Computed values

With HSE06, we obtain for ZrWMo2Si8 [P4/mmm, #123] a calculated bandgap energy of 0.00 eV.
With HISS, we obtain for HfZrNbN3 [P-6m2, #187] a calculated bandgap energy of 0.00 eV.
Calculations on BeCd4Se3Te2 [Imm2, #44] with HSE06 yield a calculated bandgap energy of 1.40 eV.
With HSE06, we obtain for RbIrSe2 [R3m, #160] a calculated bandgap energy of 1.96 eV.
With HSE06+D3, we obtain for Zr3S2Se4 [R3, #146] a calculated bandgap energy of 1.23 eV.
With r2SCAN0, we obtain for AgIrS2 [R-3m, #166] a calculated bandgap energy of 2.66 eV.
Calculations on Ta4W2Ru3 [P-3m1, #164] with HSE03 yield a calculated bandgap energy of 0.00 eV.
Calculations on Pb3Sc4O9 [R-3, #148] with r2SCAN+rVV10 yield a calculated bandgap energy of 2.62 eV.
With PBEsol, we obtain for Ti3ZnAl2 [P4/mmm, #123] a calculated bandgap energy of 0.00 eV.
With HISS+SOC, we obtain for Pb5Se4Te [R-3m] (+2% biaxial strain in the (0001) plane) (remark: doubtful: the gap is so narrow that the bands may be crossed or inverted) a calculated bandgap energy of 0.07 eV.
Calculations on SrCdO2 [P3121] with PBEsol yield a calculated bandgap energy of 1.51 eV.
With sX-LDA, we obtain for stannite copper cobalt tin selenide a calculated bandgap energy of 0.85 eV.
Calculations on CsO2Cl [C2/c] with GAM yield a calculated bandgap energy of 2.94 eV.
With r2SCAN, we obtain for ZrTiB4 [P6/mmm] (2 + 2 superlattice) a calculated bandgap energy of 0.00 eV.
Calculations on LiScSe2 [P-3m1] with LDA yield a calculated bandgap energy of 0.90 eV.
Calculations on MgSnCl6 [R-3, #148] with evGW0@r2SCAN yield a calculated bandgap energy of 5.12 eV.
With r2SCAN+D3(BJ)-ATM, we obtain for GaAlS2Se [Cm] (+0.5% biaxial strain in the (100) plane) a calculated bandgap energy of 2.38 eV.
Calculations on Ag2ScBO4 [I-4, #82] with DD-RSH-CAM yield a calculated bandgap energy of 3.53 eV.
With PBEsol, we obtain for Zn3Se2Te [Imm2, #44] a calculated bandgap energy of 0.99 eV.
With HSE06+D3(BJ), we obtain for InGeS3 [P-31m, #162] a calculated bandgap energy of 1.74 eV.
With M06-HF, we obtain for ScAl3N4 [Amm2, #38] (+1% biaxial strain in the (010) plane) a calculated bandgap energy of 9.67 eV.
Calculations on Nb3W5 [C2, #5] with r2SCAN yield a calculated bandgap energy of 0.00 eV.
With GW (G0W0@r2SCAN), we obtain for In3GaP3As [Cm, #8] (-2.4% biaxial strain in the (001) plane) a calculated bandgap energy of 1.16 eV.
Calculations on CN [Pnnm] (+1% uniaxial strain along [010], other dimensions held) with optB88-vdW yield a calculated bandgap energy of 3.84 eV.
With TPSSh, we obtain for CsAlSeS [Ama2, #40] a calculated bandgap energy of 4.04 eV.
With r2SCAN+rVV10+SOC, we obtain for ZnPb4Se2Te3 [I-4m2] (on the lattice of ZnHg4Se2Te3) a calculated bandgap energy of 0.00 eV.
Calculations on titanite-type CaGe2O5 [C2/c] (-2% uniaxial strain along [010]) with RS-DDH yield a calculated bandgap energy of 5.77 eV.
With HSE06, we obtain for SnSi5C6 [P3m1, #156] a calculated bandgap energy of 1.60 eV.
With HSE06, we obtain for Sn3Si6C [Imm2] (+3% biaxial strain in the (001) plane) a calculated bandgap energy of 0.00 eV.
Calculations on Pb5CdS5Se [P3m1] (+1% uniaxial strain along [0001]) with TPSS yield a calculated bandgap energy of 0.53 eV.
Calculations on In2ZrF6 [C2/m, #12] with HSE06 yield a calculated bandgap energy of 3.48 eV.
With DD-PBE0, we obtain for Al2AsSb [P-4m2, #115] (-1.5% uniaxial strain along [110], other dimensions held) a calculated bandgap energy of 1.12 eV.